Calculated properties

We ran DD-r2SCANH+SOC on Sc substituting for Bi in rhombohedral Bi2Se3 in R-3m (12.5% Sc) and found that its calculated largest gap near E_F is 0.631 eV and its calculated highest occupied to lowest unoccupied eigenvalue gap is 0.631 eV. Measurements on undoped Bi2Se3 (tetradymite, R-3m) find a band gap of 0.27 eV (298 K).

We ran RS-DDH on substitutional tellurium on the sulfur site (site 2 of 2) in SiS2 in P2_1/c, No. 14 (on 1 of 24 sublattice sites) and found that its calculated largest gap near E_F is 3.967 eV and its calculated highest occupied to lowest unoccupied eigenvalue gap is 3.967 eV.

We ran HSE06 on Si substituting for As (site 1 of 7) in In3Al4As7 in Cm (1 in 21) and found that its calculated largest gap near E_F is 1.376 eV and its calculated highest occupied to lowest unoccupied eigenvalue gap is 0.000 eV.

When substitutional antimony on the zinc site in orthorhombic ZnSiN2 (on 1 of 8 sublattice sites) is calculated with PBE0-1/3, the calculated largest gap near E_F is 2.596 eV, the calculated highest occupied to lowest unoccupied eigenvalue gap is 2.596 eV, the cell spin magnetic moment is 1 μ_B and the maximum spin magnetic moment on a single atom is 0.191 μ_B.